At the ωB97M-V/SMD//B3LYP-D4 level, the Si(NH2)2–NH linkage (Si–N) in the cyclic silicon nitride cluster Si(NH2)2NH(SiH2NH)3 cleaved by HF together with H3O⁺ in aqueous solution (microsolvated by 3 additional H2O, c(preassociated etchant) = 1 mol/L, associative path) (remark: this method missed its lab check; another path, with a much lower barrier, may be taken instead; ωB97M-V's Si-N barriers are far below those from measured etch rates) shows a gas-phase electronic contribution to the activation free energy at 25 °C of 21.6 kJ/mol, a continuum solvation component of the Gibbs free energy barrier at 25 °C of 27.5 kJ/mol, a ZPE contribution to ΔG‡ at 25 °C of -4.6 kJ/mol, a thermal contribution to the activation enthalpy (excluding zero-point energy) at 25 °C of -0.2 kJ/mol and an entropic barrier −TΔS‡ at 25 °C of -1.2 kJ/mol. According to ωB97M-V/SMD//B3LYP-D4, the aqueous oxidation of the Si-Si bond of Si(OSiH3)(SiH3)(OH)-SiH3 (a cluster model of silicon with oxygen) by peracetic acid (stepwise oxidative pathway, 1 M etchant, 3 added explicit waters) (remark: this method missed its lab check) has a gas-phase electronic contribution to the activation free energy at 25 °C of 18.3 kJ/mol, a continuum solvation component of the Gibbs free energy barrier at 25 °C of -4.9 kJ/mol, a ZPE contribution to ΔG‡ at 25 °C of 6.3 kJ/mol, a thermal contribution to the activation enthalpy (excluding zero-point energy) at 25 °C of -3.2 kJ/mol and an entropic barrier −TΔS‡ at 25 °C of 63.3 kJ/mol. According to ωB97M-V/SMD//B3LYP-D4, the cleavage of the Si-N bond in Si(NH2)F2-N(SiH3)2 (Si3N4 cluster model) by aqueous F⁻ in the presence of NH4⁺ (microsolvated by 3 additional H2O, c(preassociated etchant) = 1 mol/L, associative path) (remark: this method missed its lab check; probably overstates the barrier, as another protonated group would leave first; counts from a minimum that may not be reached; ωB97M-V's Si-N barriers are far below those from measured etch rates) has a gas-phase electronic contribution to the activation free energy at 25 °C of 40.4 kJ/mol, a continuum solvation component of the Gibbs free energy barrier at 25 °C of 6.7 kJ/mol, a ZPE contribution to ΔG‡ at 25 °C of 0.5 kJ/mol, a thermal contribution to the activation enthalpy (excluding zero-point energy) at 25 °C of 1.8 kJ/mol and an entropic barrier −TΔS‡ at 25 °C of -5.5 kJ/mol. At the ωB97M-V/SMD//B3LYP-D4 level, the aqueous cleavage of the Mo-O bond of MoO2(OH)-OMoO2OH (a cluster model of MoO3) by H3PO4 (4 further explicit waters, etchant at 1 mol/L, a path on which the metal first binds the new group) (remark: this method missed its lab check; the metal has fewer neighbors than in many solids, so may react far more easily than its film; the metal may hold too few waters; ωB97M-V's barriers on metals are below measured ones; forms with a further bridge, which can be much lower, were left out) shows a gas-phase electronic contribution to the activation free energy at 25 °C of -12.7 kJ/mol, a continuum solvation component of the Gibbs free energy barrier at 25 °C of 63.5 kJ/mol, a ZPE contribution to ΔG‡ at 25 °C of -7.4 kJ/mol, a thermal contribution to the activation enthalpy (excluding zero-point energy) at 25 °C of -1.3 kJ/mol and an entropic barrier −TΔS‡ at 25 °C of 2.9 kJ/mol. At the ωB97M-V/SMD//B3LYP-D4 level, the aqueous cleavage of the Si-O bond of Si(CH2CH2CF3)(CH3)2-OSiH3 (a cluster model of a silylated oxide or low-k film) by water (helped by H3PO4) (3 extra explicit H2O, [etchant] = 1 M, direct route, no adduct) (remark: this method missed its lab check) shows a gas-phase electronic contribution to the activation free energy at 25 °C of 42.2 kJ/mol, a continuum solvation component of the Gibbs free energy barrier at 25 °C of -12.3 kJ/mol, a ZPE contribution to ΔG‡ at 25 °C of 10.3 kJ/mol, a thermal contribution to the activation enthalpy (excluding zero-point energy) at 25 °C of -1.7 kJ/mol and an entropic barrier −TΔS‡ at 25 °C of 63.6 kJ/mol. According to ωB97M-V/SMD//B3LYP-D4, the oxidation of the Si–Ge bond in the SiGe cluster model SiH2(GeH3)-GeH3 by Cl2 in aqueous solution (extra explicit H2O: 3, etchant: 1 mol/L, mechanism: one-step oxidation) (remark: this method missed its lab check; ωB97M-V's barriers for Ge and SiGe are far above those from measured etch rates) has a gas-phase electronic contribution to the activation free energy at 25 °C of 97.4 kJ/mol, a continuum solvation component of the Gibbs free energy barrier at 25 °C of -47.5 kJ/mol, a ZPE contribution to ΔG‡ at 25 °C of 5.2 kJ/mol, a thermal contribution to the activation enthalpy (excluding zero-point energy) at 25 °C of 2.2 kJ/mol and an entropic barrier −TΔS‡ at 25 °C of 49.5 kJ/mol. According to ωB97M-V/SMD//B3LYP-D4, acid hydrolysis of the W–O bond in the WO3 cluster model WO2(OH)-OWO2OH by aqueous H3O⁺ (1 extra explicit H2O, 1 M etchant, hydrolysis) (remark: this method missed its lab check; rough, as its top isn't a saddle; the metal has fewer neighbors than in many solids, so may react far more easily than its film; the metal may hold too few waters; with so few waters the barrier may be far off; ωB97M-V's barriers on metals are below measured ones; forms with a further bridge, which can be much lower, were left out) has a gas-phase electronic contribution to the activation free energy at 25 °C of -114.7 kJ/mol, a continuum solvation component of the Gibbs free energy barrier at 25 °C of 98.9 kJ/mol, a ZPE contribution to ΔG‡ at 25 °C of 11.1 kJ/mol, a thermal contribution to the activation enthalpy (excluding zero-point energy) at 25 °C of -1.8 kJ/mol and an entropic barrier −TΔS‡ at 25 °C of 49.9 kJ/mol. According to ωB97M-V/SMD//B3LYP-D4, aqueous H2O2 oxidizing the Si-Si bond of the silicon model cluster SiH3-SiH3 (no supplementary explicit waters, 1 mol·L⁻¹ etchant, one-step oxidation pathway) (remark: this method missed its lab check) has a gas-phase electronic contribution to the activation free energy at 25 °C of 167.6 kJ/mol, a continuum solvation component of the Gibbs free energy barrier at 25 °C of -51.3 kJ/mol, a ZPE contribution to ΔG‡ at 25 °C of 5.9 kJ/mol, a thermal contribution to the activation enthalpy (excluding zero-point energy) at 25 °C of -0.8 kJ/mol and an entropic barrier −TΔS‡ at 25 °C of 38.5 kJ/mol. According to ωB97M-V/SMD//B3LYP-D4, Ge–O bond cleavage in Ge(OGeH3)(OH)2-OGeH3 (a cluster model of GeO2) by HF together with H3O⁺ in aqueous solution (microsolvated by 3 additional H2O, c(preassociated etchant) = 1 mol/L, associative path) (remark: this method missed its lab check) has a gas-phase electronic contribution to the activation free energy at 25 °C of -147.2 kJ/mol, a continuum solvation component of the Gibbs free energy barrier at 25 °C of 106.7 kJ/mol, a ZPE contribution to ΔG‡ at 25 °C of 9.5 kJ/mol, a thermal contribution to the activation enthalpy (excluding zero-point energy) at 25 °C of -1.3 kJ/mol and an entropic barrier −TΔS‡ at 25 °C of 59.3 kJ/mol. At the ωB97M-V/SMD//B3LYP-D4 level, Si–O bond cleavage in water of the SiON model cluster Si(NH2)(OH)2–OSiH3 by OH⁻ accompanied by N(CH3)4⁺ (microsolvated by 3 additional H2O, c(preassociated etchant) = 1 mol/L, associative path) (remark: this method missed its lab check) shows a gas-phase electronic contribution to the activation free energy at 25 °C of 39.2 kJ/mol, a continuum solvation component of the Gibbs free energy barrier at 25 °C of 15.6 kJ/mol, a ZPE contribution to ΔG‡ at 25 °C of -5.4 kJ/mol, a thermal contribution to the activation enthalpy (excluding zero-point energy) at 25 °C of -1.2 kJ/mol and an entropic barrier −TΔS‡ at 25 °C of 2.4 kJ/mol. According to ωB97M-V/SMD//B3LYP-D4, the aqueous cleavage of the Zn-O bond of Zn(OH)(H2O)2-OGa(OH)2(H2O) (a cluster model of an oxide of In, Ga, Zn or Sn, such as IGZO or ITO) by H2O2 (keeping its O-O bond) (microsolvated by 3 extra waters, 1 mol/L etchant, metal binds the entering ligand first) (remark: this method missed its lab check; the metal has fewer neighbors than in many solids, so may react far more easily than its film; the metal may hold too few waters; ωB97M-V's barriers on metals are below measured ones; forms with a further bridge, which can be much lower, were left out) has a gas-phase electronic contribution to the activation free energy at 25 °C of 36.1 kJ/mol, a continuum solvation component of the Gibbs free energy barrier at 25 °C of 1.9 kJ/mol, a ZPE contribution to ΔG‡ at 25 °C of -14.9 kJ/mol, a thermal contribution to the activation enthalpy (excluding zero-point energy) at 25 °C of -3.7 kJ/mol and an entropic barrier −TΔS‡ at 25 °C of 7.0 kJ/mol. According to ωB97M-V/SMD//B3LYP-D4, the Ga-O bond-breaking step in wet etching of Ga2O3 (modeled by the GaCl2(H2O)-OGa(OH)2(H2O) cluster) by liquid water (hydrolysis pathway, in pure water, 3 extra water molecules treated explicitly) (remark: this method missed its lab check; the metal has fewer neighbors than in many solids, so may react far more easily than its film; the metal may hold too few waters; ωB97M-V's barriers on metals are below measured ones; forms with a further bridge, which can be much lower, were left out) has a gas-phase electronic contribution to the activation free energy at 25 °C of 68.2 kJ/mol, a continuum solvation component of the Gibbs free energy barrier at 25 °C of -48.5 kJ/mol, a ZPE contribution to ΔG‡ at 25 °C of 2.3 kJ/mol, a thermal contribution to the activation enthalpy (excluding zero-point energy) at 25 °C of -3.8 kJ/mol and an entropic barrier −TΔS‡ at 25 °C of 9.8 kJ/mol. At the ωB97M-V/SMD//B3LYP-D4 level, the aqueous cleavage of the Sn-O bond of Sn(CH3)2(OH)-OSn(OH)2CH3 (a cluster model of a tin-oxo resist) by water (hydrolysis pathway, in pure water, 3 extra water molecules treated explicitly) (remark: this method missed its lab check; rough, as its top isn't a saddle; the metal has fewer neighbors than in many solids, so may react far more easily than its film; the metal may hold too few waters; ωB97M-V's barriers on metals are below measured ones; forms with a further bridge, which can be much lower, were left out) shows a gas-phase electronic contribution to the activation free energy at 25 °C of 67.2 kJ/mol, a continuum solvation component of the Gibbs free energy barrier at 25 °C of -33.5 kJ/mol, a ZPE contribution to ΔG‡ at 25 °C of -5.0 kJ/mol, a thermal contribution to the activation enthalpy (excluding zero-point energy) at 25 °C of 0.0 kJ/mol and an entropic barrier −TΔS‡ at 25 °C of -2.4 kJ/mol. According to ωB97M-V/SMD//B3LYP-D4, the aqueous cleavage of the W-O bond of WO2(OH)-OWO2OH (a cluster model of WO3) by HF (6 further explicit waters, etchant at 1 mol/L, a path on which the metal first binds the new group) (remark: this method missed its lab check; the metal has fewer neighbors than in many solids, so may react far more easily than its film; the metal may hold too few waters; ωB97M-V's barriers on metals are below measured ones; forms with a further bridge, which can be much lower, were left out) has a gas-phase electronic contribution to the activation free energy at 25 °C of 28.8 kJ/mol, a continuum solvation component of the Gibbs free energy barrier at 25 °C of 35.9 kJ/mol, a ZPE contribution to ΔG‡ at 25 °C of -4.2 kJ/mol, a thermal contribution to the activation enthalpy (excluding zero-point energy) at 25 °C of -3.6 kJ/mol and an entropic barrier −TΔS‡ at 25 °C of 5.5 kJ/mol. At the ωB97M-V/SMD//B3LYP-D4 level, the aqueous cleavage of the Ga-O bond of Ga(OH)2(H2O)-OSn(OH)3 (a cluster model of an oxide of In, Ga, Zn or Sn, such as IGZO or ITO) by oxalic acid (3 further explicit waters, etchant at 1 mol/L, a path on which the metal first binds the new group) (remark: this method missed its lab check; the metal has fewer neighbors than in many solids, so may react far more easily than its film; the metal may hold too few waters; ωB97M-V's barriers on metals are below measured ones; forms with a further bridge, which can be much lower, were left out) shows a gas-phase electronic contribution to the activation free energy at 25 °C of -2.6 kJ/mol, a continuum solvation component of the Gibbs free energy barrier at 25 °C of 44.7 kJ/mol, a ZPE contribution to ΔG‡ at 25 °C of 2.7 kJ/mol, a thermal contribution to the activation enthalpy (excluding zero-point energy) at 25 °C of -3.4 kJ/mol and an entropic barrier −TΔS‡ at 25 °C of 7.1 kJ/mol. According to ωB97M-V/SMD//B3LYP-D4, the edge-site SiH(OH)-Si bond of a Si10 cluster model of H-terminated Si(100), oxidized in water by a H2O2 + HCl mixture (+3 explicit H2O, [preassociated etchant] = 1 M, stepwise oxidation) (remark: this method missed its lab check) has a gas-phase electronic contribution to the activation free energy at 25 °C of 56.2 kJ/mol, a continuum solvation component of the Gibbs free energy barrier at 25 °C of -8.3 kJ/mol, a ZPE contribution to ΔG‡ at 25 °C of -4.4 kJ/mol, a thermal contribution to the activation enthalpy (excluding zero-point energy) at 25 °C of -1.9 kJ/mol and an entropic barrier −TΔS‡ at 25 °C of 59.9 kJ/mol.